cassiterite (tin(IV) oxide), Nb<sub>Sn</sub>–Vac<sub>Sn</sub>, charge -2, spin 1/2, about C1 symmetry, nucleus: Sn with 6 O at 1.94 to 2.10 Å, 4.73 Å from the atom with the most spin by r²SCAN on HSE06 geometries (remark: the isotropic part lacks core polarization) → isotropic ¹¹⁹Sn hyperfine coupling a 22.7 MHz, axial ¹¹⁹Sn hyperfine coupling b (A∥ = a + 2b) -1.92 MHz